Simulation summary

[r²SCANh] hexagonal RuCoBa₂O₆ (P6₃mc, No. 186): maximum local magnetic moment = 1.52 μB, magnetization = 0.00 T, energy of the lowest non-ferromagnetic order relative to the ferromagnetic state = -28 meV per magnetic atom